[LAK + defect scattering theory] Si2 Ti1 in Cmcm, orthorhombic, C_{Si} defect, Si site, Wyckoff 4c, nearest neighbor Si, d_NN = 2.38 Å (remark: not checked against measurements): residual resistivity in the dilute limit (averaged over directions) = 5.75 μΩ cm per at.%